tetragonal Hf3Fe [P4/mmm, no. 123] by LDA => density of electronic states g(E) within roughly 0.2 eV on either side of the Fermi level 1.219 states/eV per atom, average electron speed at the Fermi level 2.784 10⁵ m/s, spin polarization ratio near the Fermi energy 4.45 %, highest spin moment of any atom 0.212 Bohr magnetons
tetragonal NiCu6Zn [P4/mmm, no. 123], biaxial ε∥ = -0.75%, (001) plane by optPBE-vdW => density of electronic states g(E) within roughly 0.2 eV on either side of the Fermi level 0.372 states/eV per atom, strain energy per atom 0.596 meV/atom, half-trace of the in-plane stress tensor (compression negative) -1.007 GPa
tetragonal TiTa2Si2 [P4/mbm, no. 127] by LAK => density of electronic states g(E) within roughly 0.2 eV on either side of the Fermi level 0.238 states/eV per atom
orthorhombic WRu3 [Imm2, no. 44], -4.5% [001] uniaxial strain by r2SCAN => density of electronic states g(E) within roughly 0.2 eV on either side of the Fermi level 0.764 states/eV per atom, average electron speed at the Fermi level 4.992 10⁵ m/s, strain energy per atom 43.29 meV/atom, uniaxial tensile stress (negative in compression) -21.72 GPa